formula	system	theory	remark	change in electron Schottky barrier height on polarization reversal (P away from minus toward the electrode) [eV]
orthorhombic (Pca2_1) Hf0.5Zr0.5O2(001) ferroelectric capacitor with O-terminated RuO2(100) electrodes at zero bias	8 cation planes thick, ordered alloy, rutile RuO2 strained to fit the film, abrupt single-domain model, polarization counted from cubic fluorite, with 1/2 H added for each outermost cation at its top interface, at the bottom electrode	spin-polarized r²SCAN+rVV10 on geometries relaxed without spin	the same calculation in r2SCAN+rVV10 missed its lab check; an electrode reconstructed; sensitive to spin; includes any change in the interface's bonding	1.71